Simulation summary

We ran transition-state theory on PBEsol with r²SCAN+rVV10's prefactor on one Mo atom adsorbed on the Cu(110) slab with an applied equibiaxial tensile strain of 1.5% (remark: not checked against measurements; the adatom is metastable, as it's lower once it enters or rearranges the surface; the prefactor is assumed, and may be tenfold off) and found that its adatom-surface atom exchange rate per path at 25 °C is 1.1e+09 s⁻¹, its adatom-surface atom exchange rate per path at 100 °C is 4.8e+09 s⁻¹, its adatom-surface atom exchange rate per path at 250 °C is 2.5e+10 s⁻¹ and its adatom-surface atom exchange rate per path at 400 °C is 6.3e+10 s⁻¹. When an isolated Ru adatom on W(110) with 25% Pt in the top layer is calculated with transition-state theory on RPBE with r²SCAN+rVV10's prefactor (remark: not checked against measurements; the added element's arrangement is assumed; the prefactor is assumed, and may be tenfold off), the adatom-surface atom exchange rate per path at 25 °C is 0.0077 s⁻¹, the adatom-surface atom exchange rate per path at 100 °C is 5.9 s⁻¹, the adatom-surface atom exchange rate per path at 250 °C is 12000 s⁻¹ and the adatom-surface atom exchange rate per path at 400 °C is 770000 s⁻¹. We ran transition-state theory on RPBE with r²SCAN+rVV10's prefactor on a single Mo adatom on Ta(110) with Zn in a quarter of its top layer (remark: not checked against measurements; the added element's arrangement is assumed; the prefactor is assumed, and may be tenfold off) and found that its adatom-surface atom exchange rate per path at 25 °C is 0.051 s⁻¹, its adatom-surface atom exchange rate per path at 100 °C is 35 s⁻¹, its adatom-surface atom exchange rate per path at 250 °C is 61000 s⁻¹ and its adatom-surface atom exchange rate per path at 400 °C is 3.8e+06 s⁻¹. When a single Ru adatom on Mo(110) with Si in a quarter of its top layer is calculated with transition-state theory on RPBE with r²SCAN+rVV10's prefactor (remark: not checked against measurements; the added element's arrangement is assumed; the prefactor is assumed, and may be tenfold off), the adatom-surface atom exchange rate per path at 25 °C is 0.17 s⁻¹, the adatom-surface atom exchange rate per path at 100 °C is 79 s⁻¹, the adatom-surface atom exchange rate per path at 250 °C is 86000 s⁻¹ and the adatom-surface atom exchange rate per path at 400 °C is 4.2e+06 s⁻¹. We ran transition-state theory on r²SCAN+rVV10 with RPBE's prefactor on an isolated Mo adatom on Co(0001) with 25% In in the top layer (remark: not checked against measurements; the adatom is metastable, as it's lower once it enters or rearranges the surface; the added element's arrangement is assumed; the prefactor is assumed, and may be tenfold off) and found that its adatom-surface atom exchange rate per path at 25 °C is 6e-13 s⁻¹, its adatom-surface atom exchange rate per path at 100 °C is 5.1e-08 s⁻¹, its adatom-surface atom exchange rate per path at 250 °C is 0.022 s⁻¹ and its adatom-surface atom exchange rate per path at 400 °C is 29 s⁻¹. We ran transition-state theory on r²SCAN+rVV10 on an isolated Ni adatom on Al(111) (remark: this method missed its lab check on barriers; the prefactor is assumed, and may be tenfold off) and found that its adatom-surface atom exchange rate per path at 25 °C is 4.1e+06 s⁻¹, its adatom-surface atom exchange rate per path at 100 °C is 6.2e+07 s⁻¹, its adatom-surface atom exchange rate per path at 250 °C is 1.4e+09 s⁻¹ and its adatom-surface atom exchange rate per path at 400 °C is 7.6e+09 s⁻¹.